{"formula": "gaseous SiMe(NEt2)", "case": "name: (diethylamido)(methyl)silicon", "xc": "binary-encounter-Bethe (BEB) theory on G0W0 levels//ωB97X-D3(BJ)", "remark": "not checked against measurements", "total electron-impact ionization cross section at 70 eV [Å²]": 21.3, "total electron-impact ionization cross section at 100 eV [Å²]": 20.4, "total electron-impact ionization cross section at 200 eV [Å²]": 15.8, "total electron-impact ionization cross section at 500 eV [Å²]": 9.10, "total electron-impact ionization cross section at 1000 eV [Å²]": 5.47}